First-principles data

Within DFT-PBEsol, L10 FePd in P4/mmm is found to have a calculated band gap of 0.0 eV.

Within DFT (LDA), W2MoS3Se3 in Cm (remark: doubtful: it includes the strain energy of another functional's geometry) is found to have an energy of formation of -0.9 eV per atom.

Within PBE0, AlIn$_3$TeSe$_3$ in P3m1 is found to have a calculated band gap of 2.0 eV.

Neutral interstitial oxygen in trigonal Se in P3$_2$21 (27-atom host supercell) was studied in DFT-PBEsol, where its largest shift of a host atom equals 0.417 Å.